RbAgZnS2 in C2/c by PET-OMat-S+D3(BJ) (machine-learned potential) => Hill shear modulus 10.23 GPa, aggregate Young's modulus Y (VRH) 28.50 GPa, ν (Hill average) 0.393, longitudinal wave speed cL in a polycrystal 3.570 km s⁻¹, shear sound speed (polycrystalline) 1.496 km s⁻¹, Debye temperature from elastic constants 176.0 K
Lu2Sc2InN5 in R3m by PET-OMat-S (machine-learned potential) => Hill shear modulus 115.2 GPa, aggregate Young's modulus Y (VRH) 285.8 GPa, c11 357.0 GPa, c12 107.1 GPa, c13 91.20 GPa, c33 355.7 GPa
Ge3C in P-4m2 by GFN1-xTB (tight binding) => Hill shear modulus 46.70 GPa, aggregate Young's modulus Y (VRH) 120.5 GPa, c11 163.2 GPa, c12 57.40 GPa, c13 66.84 GPa, c33 151.9 GPa
GaAl2As2Sb in I-4m2 by PET-OMAD-S (machine-learned potential) => Hill shear modulus 32.37 GPa, aggregate Young's modulus Y (VRH) 82.13 GPa, c11 107.8 GPa, c12 24.84 GPa, c13 44.97 GPa, c33 87.14 GPa
LiHfRhPb in F-43m by PET-MAD-S 1.6 (machine-learned potential) => Hill shear modulus 40.20 GPa, aggregate Young's modulus Y (VRH) 108.4 GPa, c11 150.1 GPa, c12 103.0 GPa, c44 57.54 GPa, ν (Hill average) 0.348
SrPb2Br5Cl in Cm by PET-OMat-S (machine-learned potential) => Hill shear modulus 6.27 GPa, aggregate Young's modulus Y (VRH) 16.12 GPa, ν (Hill average) 0.285, longitudinal wave speed cL in a polycrystal 2.101 km s⁻¹, shear sound speed (polycrystalline) 1.153 km s⁻¹, Debye temperature from elastic constants 115.2 K
Al8Si in I4/mmm by PET-MAD-S 1.6 (machine-learned potential) => Hill shear modulus 24.00 GPa, aggregate Young's modulus Y (VRH) 66.02 GPa, c11 123.3 GPa, c12 64.47 GPa, c13 76.84 GPa, c33 110.7 GPa
Cd3HgSSeTe2 in Amm2 by Stillinger-Weber (force field) => Hill shear modulus 22.23 GPa, aggregate Young's modulus Y (VRH) 57.84 GPa, Γ-point frequency of the computational cell's topmost phonon branch 332.6 cm⁻¹, mixing energy relative to Hg4SSeTe2 and Cd4SSeTe2 in the Amm2 structure -3.103 meV per atom, ν (Hill average) 0.301, longitudinal wave speed cL in a polycrystal 3.525 km s⁻¹